We ran r2SCAN+rVV10 with HSE06 band edges on a hexagonal BN (0001)/orthorhombic OsP$_{2}$ (010) heterostructure and found that its VBO (BN − OsP$_{2}$) is -0.891 eV and its CBO (BN − OsP$_{2}$) is 3.25 eV.